Simulation summary

Compound & Symmetry & System & Functional & Remark & Result \\
\hline
In-doped, O-deficient tetragonal HfO2 (P42/nmc) with In on 6.25% of cation sites and compensating vacancies on 1.56% of O sites & - & film constrained in plane to the (001) net of the polar phase, biaxially strained by -2%, own lowest-energy orientation, alloy modeled by one Hf30In2O63 SQS & r²SCAN+rVV10 & not checked against measurements; the tetragonal cell is distorted, and is tetragonal only on average & orientationally averaged ε_∞ 4.72 \\
non-crystalline In–Ga–Zn oxide with [In]:[Ga]:[Zn] = 5:1:6 & - & O atom (bonded to 2 In and 2 Zn; 3.07 Å from the defect) at an O vacancy holding one H (charge -1; as H on metal; the missing O was bonded to 2 In and 2 Zn; nearest metals In at 1.6 Å, In at 1.9 Å, In at 2.5 Å, Zn at 2.5 Å and Zn at 2.8 Å) & DFT-r2SCAN & such values missed their lab check; a learned potential made the glass; it may ionize in a larger cell; metals trap two of the electrons, and in HSE06 such forms are almost never as stable as charge +1; includes a lasting rearrangement of the glass; the sign means little, as η is near 1 & NQCC C_Q for ¹⁷O -2.70 MHz; quadrupolar asymmetry parameter η_Q 0.99 \\
amorphous SiO2 with 4.1 OH per nm² & - & reaction [C2F3O2]* + Ru(tmm)(CO)3 → [C2F3O2]Ru(tmm)(CO)2* + CO (Ru(tmm)(CO)3 = tricarbonyl(trimethylenemethane)ruthenium) at a full inhibitor layer of CF3COOH (bound by CF3COOH + OH* → C2O2F3* + H2O; 3.4 per nm²), less one molecule per cell,, 1.45 nm² cell & r²SCAN+rVV10 & not checked against measurements; an unconfirmed saddle; one patch of a glass that a learned potential made; the slab has a lower form & TS energy relative to separated reactants 1.19 eV; E_a from the adsorbed state 1.85 eV \\
W grown pseudomorphically on Pd(110) & - & - & RPBE & the same calculation in r2SCAN+rVV10 missed its lab check on wetting; the program warned about an electronic state; the slab's magnetism may be an artefact & incremental formation energy per atom of layer 1 vs. unstrained bulk metal (negative values indicate wetting) 1.31 eV; differential formation energy per atom of monolayer 2 (reference: unstrained bulk metal) 0.21 eV; differential formation energy per atom of monolayer 3 (reference: unstrained bulk metal) 0.39 eV; γ(1 ML/substrate) − γ(bare substrate), with μ_metal = E_bulk 1.88 J/m2; adsorption energy per atom of the first monolayer, free-atom reference (positive = exothermic) 6.34 eV \\
dissociation of SiI2N(C(CH3)(NCH3))(CH3)* into SiIN(C(CH3)(NCH3))(CH3)* and I* on Ni-terminated δ-Ni2Si(100) (cell axes b < a < c) & - & - & harmonic transition-state theory on r²SCAN+rVV10//rev-vdW-DF2 & the same calculation in rev-vdW-DF2 missed its lab check on barriers; an adsorbate has partly split & lg(k_rev/s⁻¹) at 300 °C, site-normalised, unit coverages 1.1 \\
centrosymmetric orthorhombic (Pbcn) Hf0.5Zr0.5O2 with Ce dopants on 6.25% of the metal sites & - & film constrained in plane to the (001) net of the polar phase, biaxially strained by -2%, own lowest-energy orientation, alloy modeled by one Hf15Zr15Ce2O64 SQS & r²SCAN+rVV10 & - & V per cation 36.59 Å³; (σ_xx + σ_yy)/2 with z along the plane normal, tensile positive -3.0 GPa \\
clean (110) surface of molybdenum & - & full inhibitor layer of phenol (bound by phenol → C6H5O* + ½ H2), 2.6 molecules per nm² in a 1.54 nm² surface cell & RPBE//r²SCAN+rVV10 & r2SCAN+rVV10 missed its lab check on layers' densities and losses & average energy change of the reaction per molecule -1.11 eV; reaction energy for reinstating the most weakly bound molecule in the layer -0.37 eV \\
Si(100)-(2×1), with one OH and one H on each dimer, and every OH on the same side of the row & - & etch step (*Si)2(*SiH)Si(OH) + HBr(g) → (*Si)2SiBr(OH) + *SiH2 (HBr breaking the Si-Si dimer bond), 1.18 nm² cell & HSE06-D3(BJ)//r²SCAN+rVV10 & not checked against measurements & initial-state adsorption energy E_ads (negative values indicate binding) -0.51 eV; energy of the product relative to the separated reactants -1.04 eV \\
adsorbed CH3CHNH on Rh(111) & - & - & RPBE//rev-vdW-DF2 & the same calculation in rev-vdW-DF2 missed its lab check & adsorption energy, with more negative values meaning stronger binding -0.51 eV; formation energy w.r.t. CH4(g) + NH3(g) + H2(g) 2.40 eV \\
aminated m-HfO2(001) with 3.8 bridging NH2/nm² and 3.8 bridging OH/nm² & - & Si atom (in C3H9Si; bonded to 3 C, and to N of the surface) of reacted SiMe3Cl (split into C3H9Si (on N) and Cl (on Hf)), adsorbed at a surface density of 0.95 × 10¹⁴ per cm² & PBEsol ΔSCF on r²SCAN+rVV10 geometries & not checked against measurements; the surface is metastable, as it has a lower form; other products may be lower & Si 2p3/2 BE shift referenced to Si attached to 3 C and one Cl in chlorotrimethylsilane vapor -1.45 eV \\
polar orthorhombic (Pca21) ZrO2 with La on 6.25% of the cation sites and compensating vacancies on 1.56% of the O sites & - & (001) film at +1% biaxial strain, one quasi-random Zr30La2O63 cell & DFT-r2SCAN & not checked against measurements & ε_r^S (static, mean) 28.4; ε_⊥ (static, normal to the film plane, fixed strain) 30.8; orientationally averaged ε_∞ 4.97; ε_a at fixed strain (static, long axis) 23.6; strain-clamped static dielectric constant ε_bb 30.8; static dielectric constant parallel to the polarization axis c at constant strain 30.8 \\
single Al adatom on TiN(111) with 1 ML of O occupying the sites of the next N layer & - & - & r²SCAN+rVV10 & an idealized termination & nearest-neighbor O distance at the saddle point of the minimum-barrier hop 1.96 Å; elevation above the unadsorbed surface's outermost atom at the activated state of the easiest hop 1.48 Å; Bader charge at the saddle point for the most favorable hop 1.26 e; magnitude of the Hirshfeld atomic spin population N↑ − N↓ of the adatom at the easiest hop's saddle point 0.00 Bohr magnetons \\
free-standing (010) slab of polar orthorhombic (Pca21) ZrO2 with 2 cation layers & - & top and bottom surfaces each with 2 adsorbed H2O per 27 Å² cell, polar direction c & r²SCAN+rVV10 & not checked against measurements & projection of the mid-slab polar displacement onto its bulk direction, normalized by the bulk magnitude 97 %; magnitude of the in-plane cation–anion polar displacement at the film center 0.280 Å; out-of-plane cation–anion polar displacement magnitude δ_⊥ at the film center 0.000 Å \\
polar orthorhombic HfO2 (space group 29) with cation-site Ba at 3.12% and compensating O vacancies on 1.56% of the O sublattice & - & film constrained in plane to the (111) net of the polar phase, biaxially strained by +2%, own lowest-energy orientation, alloy modeled by one Hf31BaO63 SQS & HSE06 on r²SCAN+rVV10 geometries & not checked against measurements & theoretical band gap E_g (counting any defect levels) 5.61 eV \\
gaseous WSF & - & name: fluorosulfidotungsten & binary-encounter-Bethe (BEB) theory on Hartree-Fock orbitals with an ωB97M-V threshold & not checked against measurements; Hartree-Fock's electronic state may differ from DFT's & total ionisation cross section σ_ion for 10 eV electrons 0.0746 Å²; total ionisation cross section σ_ion for 12 eV electrons 0.525 Å²; total ionisation cross section σ_ion for 15 eV electrons 1.98 Å²; total ionisation cross section σ_ion for 20 eV electrons 4.04 Å²; total ionisation cross section σ_ion for 30 eV electrons 6.75 Å²; total ionisation cross section σ_ion for 50 eV electrons 8.72 Å² \\
non-crystalline In–Ga–Zn oxide with [In]:[Ga]:[Zn] = 1:4:1 & - & O atom (bonded to 2 In and 2 Zn at 2.00 to 2.25 Å), no defects, quench #2 & HSE06 on r²SCAN geometries & such values missed their lab check; a learned potential made the glass & NQCC C_Q for ¹⁷O -3.23 MHz \\
HfO2/nitrided SiO2 on Si(001) & - & Si atom (bonded to 2 O at 1.64 to 1.75 Å and 2 N at 1.68 to 1.69 Å; 1.1 Å into the amorphous SiO2 from the SiO2/HfO2 interface nearest the channel's lower face) in a stack & HSE06 ΔSCF & atoms' shifts narrowly missed their lab check; one small model of the interface; the frozen core made Si's shifts 12% too large in test molecules; includes this model's interface dipole & Si 2p chemical shift from the average binding energy in the bulk-like region of the elemental Si 3.00 eV \\
one Ge atom replacing one Si atom 0.5 Å under the Si-terminated (112) face of MoSi2 in its tetragonal form & - & - & rev-vdW-DF2 & this method missed its lab check on pure metals & formation energy of substitutional Ge on the Si site (referenced to the elemental solids) 0.03 eV; impurity segregation energy, E(this site) − E(same site type 4.4 Å deep) -0.55 eV \\
zinc-blende BN & - & interstitial chromium & DD-RSH-CAM & a lower state may be missing; less sure for a partly filled d or f shell; this method missed its lab check & (0/2−) charge transition level above the VBM 6.21 eV; (0/2−) charge transition level below the CBM 0.33 eV \\
Cu & Fm-3m, No. 225 & (111) cleavage through a layer of substitutional Au on Cu sites, Au coverage 4.52 atoms nm⁻² or 1 per 4 primitive 1×1 cells, no net cell charge, cleavage through a 2.06 Å interlayer gap & DFT-r2SCAN & - & rigid-body separation energy E_sep at a crack opening of 0.25 Å 0.250 J/m2; rigid-body separation energy E_sep at a crack opening of 0.45 Å 0.623 J/m2; rigid-body separation energy E_sep at a crack opening of 0.65 Å 1.006 J/m2; rigid-body separation energy E_sep at a crack opening of 0.9 Å 1.430 J/m2; rigid-body separation energy E_sep at a crack opening of 1.4 Å 2.034 J/m2; rigid-body separation energy E_sep at a crack opening of 2.2 Å 2.510 J/m2 \\
the gas-phase dissociative ionization e⁻ + HfCl3(NH2) → HfCl2(NH2)⁺ + Cl + 2 e⁻ & - & - & r²SCAN-D4//ωB97X-D3(BJ) & not checked against measurements & thermochemical threshold E_th(0 K) 12.38 eV \\
gas-phase dissociative electron attachment e⁻ + SiMe(SH) → Si(SH) + CH3⁻ & - & - & B2GP-PLYP-D3(BJ)//ωB97X-D3(BJ) & not checked against measurements & thermochemical threshold E_th(0 K) 3.05 eV \\
gaseous CHFBr2 & - & name: dibromofluoromethane & ωB97M-V//ωB97X-D3(BJ) & - & weight of Br-centered 4p orbitals in the vertical-ionization hole orbital 100 %; root-mean-square orbital radius r_rms of the electron removed by vertical ionization 2.0 Å \\
CH3CH(CH2)CH3 transfer from Al(CH3CH(CH2)CH3)3Cl* to ScCl2* forming Al(CH3CH(CH2)CH3)2Cl* and Sc(CH3CH(CH2)CH3)Cl2* on Al/Sc-terminated Al3Sc(111) & - & - & harmonic transition-state theory on RPBE//rev-vdW-DF2 & the saddle is only one stage's, and another may be higher; DFT didn't follow the whole path & log10 of the forward rate constant in site⁻¹ s⁻¹ at 200 °C and unit coverages 8.5; log10 of the forward rate constant in site⁻¹ s⁻¹ at 300 °C and unit coverages 9.3; log10 of the forward rate constant in site⁻¹ s⁻¹ at 400 °C and unit coverages 9.8; lg(k_rev/s⁻¹) at 300 °C, site-normalised, unit coverages 2.8 \\